PBE run on Mg4As2O9 (P-3c1), P-3c1 order with 67% unlike pairs finished: calculated E_g (direct) = 1.602 eV
HSE06 run on InGaAl2N4 (P-42m) finished: calculated E_g (direct) = 3.151 eV